r²SCAN run on YNiB2 in Pnma, spin-orbit: if heavy finished: logarithmic mean energy of the phonons that couple = 23.8 meV, London penetration depth without defects in r2SCAN, with any correction for spin-orbit coupling = 97 nm, coherence length without defects in r2SCAN, with any correction for spin-orbit coupling = 57 nm, spread of the superconducting gap over the Fermi surface in r2SCAN, with any correction for spin-orbit coupling = 26 %, product of λ and the phonons' mean square energy in r2SCAN, with any correction for spin-orbit coupling = 782 meV²
GGA-PBEsol run on niobium diboride (NbB2) in I41/amd finished: logarithmic mean energy of the phonons that couple = 36.4 meV, London penetration depth without defects = 31 nm, coherence length without defects = 103 nm, spread of the superconducting gap over the Fermi surface = 30 %, product of λ and the phonons' mean square energy = 1471 meV²
GGA-PBEsol run on Ti4SiN3 in P63/mmc finished: logarithmic mean energy of the phonons that couple = 34.5 meV, London penetration depth without defects = 57 nm, coherence length without defects = 105 nm, spread of the superconducting gap over the Fermi surface = 49 %, product of λ and the phonons' mean square energy = 1001 meV²
r²SCAN run on Ti5ZnB4N in Pmmm finished: logarithmic mean energy of the phonons that couple = 37.9 meV, product of λ and the phonons' mean square energy in r2SCAN = 747 meV²
r²SCAN run on ScTiN2 in I41/amd, spin-orbit: if heavy finished: logarithmic mean energy of the phonons that couple = 35.8 meV, London penetration depth without defects in r2SCAN, with any correction for spin-orbit coupling = 45 nm, coherence length without defects in r2SCAN, with any correction for spin-orbit coupling = 107 nm, spread of the superconducting gap over the Fermi surface in r2SCAN, with any correction for spin-orbit coupling = 54 %, product of λ and the phonons' mean square energy in r2SCAN, with any correction for spin-orbit coupling = 1052 meV²
GGA-PBEsol run on V5CN4 in P-6m2 finished: logarithmic mean energy of the phonons that couple = 45.2 meV, product of λ and the phonons' mean square energy = 717 meV²
GGA-PBEsol run on Ti4N3 in Cmmm finished: logarithmic mean energy of the phonons that couple = 35.8 meV, London penetration depth without defects = 57 nm, coherence length without defects = 511 nm, spread of the superconducting gap over the Fermi surface = 92 %, product of λ and the phonons' mean square energy = 839 meV²
r²SCAN run on Zr2BS in R-3m, spin-orbit: if heavy finished: logarithmic mean energy of the phonons that couple = 27.2 meV, London penetration depth without defects in r2SCAN, with any correction for spin-orbit coupling = 47 nm, coherence length without defects in r2SCAN, with any correction for spin-orbit coupling = 3268 nm, product of λ and the phonons' mean square energy in r2SCAN, with any correction for spin-orbit coupling = 511 meV²
GGA-PBEsol run on L12 MgAl3 finished: logarithmic mean energy of the phonons that couple = 23.7 meV, London penetration depth without defects = 24 nm, coherence length without defects = 2971 nm, product of λ and the phonons' mean square energy = 281 meV²
r²SCAN run on MgCoB4 in Cmmm, spin-orbit: if heavy finished: logarithmic mean energy of the phonons that couple = 54.0 meV, product of λ and the phonons' mean square energy in r2SCAN, with any correction for spin-orbit coupling = 846 meV²
GGA-PBEsol run on Zn2GaAl2 in I4/mmm finished: logarithmic mean energy of the phonons that couple = 13.5 meV, London penetration depth without defects = 23 nm, coherence length without defects = 576 nm, spread of the superconducting gap over the Fermi surface = 50 %, product of λ and the phonons' mean square energy = 207 meV²
GGA-PBEsol run on Ba2AuO4 in I4/mmm finished: logarithmic mean energy of the phonons that couple = 32.5 meV, London penetration depth without defects = 59 nm, coherence length without defects = 1165 nm, product of λ and the phonons' mean square energy = 723 meV²
r²SCAN run on V2Cr2SiB6 in Cmmm finished: logarithmic mean energy of the phonons that couple = 43.4 meV, product of λ and the phonons' mean square energy in r2SCAN = 684 meV²
r²SCAN run on Mo3Re2Tc3 in R32 finished: logarithmic mean energy of the phonons that couple = 14.6 meV, London penetration depth without defects in r2SCAN = 71 nm, coherence length without defects in r2SCAN = 12 nm, spread of the superconducting gap over the Fermi surface in r2SCAN = 23 %, product of λ and the phonons' mean square energy in r2SCAN = 351 meV²
r²SCAN run on Ac4As3 in Pm-3m finished: logarithmic mean energy of the phonons that couple = 9.8 meV, product of λ and the phonons' mean square energy in r2SCAN = 35 meV²
r²SCAN run on Ru3AlB2 in Pmm2, spin-orbit: if heavy finished: logarithmic mean energy of the phonons that couple = 27.3 meV, product of λ and the phonons' mean square energy in r2SCAN, with any correction for spin-orbit coupling = 292 meV²